First-principles data

Task: estimate the HSE result for Hᵢ–Nb_Hf in monoclinic hafnia (charge +1, spin 1/2, about C1 symmetry, nucleus: O with 1 Nb at 2.15 Å and 3 Hf at 2.16 to 2.24 Å, 2.15 Å from the atom with the most spin).
Answer: ¹⁷O hyperfine coupling (Axx + Ayy + Azz)/3 -0.75 MHz, ¹⁷O dipolar hyperfine coupling T (A∥ = a_iso + 2T) -3.03 MHz, ¹⁷O quadrupole coupling constant 0.95 MHz, asymmetry parameter of the electric-field-gradient (EFG) tensor 0.43, spin density integrated over the atom's Voronoi cell 0.021 electrons and local p-channel spin population (PAW-sphere projection) 0.004 electrons

Task: estimate the HSE result for V_Al–Hf_Al in corundum (aluminum oxide) (charge +2, spin 2, about C1 symmetry, nucleus: O with 3 Al at 1.88 to 1.97 Å, with the most spin) (remark: the ground state is unsure).
Answer: ¹⁷O hyperfine coupling (Axx + Ayy + Azz)/3 -13.3 MHz, ¹⁷O dipolar hyperfine coupling T (A∥ = a_iso + 2T) -30.9 MHz, ¹⁷O quadrupole coupling constant -13.4 MHz, asymmetry parameter of the electric-field-gradient (EFG) tensor 0.20, spin density integrated over the atom's Voronoi cell 0.817 electrons and s contribution to the site's PAW-sphere spin magnetisation 0.013 electrons